Simulation summary

DFT (r2SCAN) run on Ni2FeTe [I4/mmm, #139], (001) face, slab: large finished: energy of oxygen adsorption with the regularized-restored SCAN (r²SCAN) functional = 2.36 eV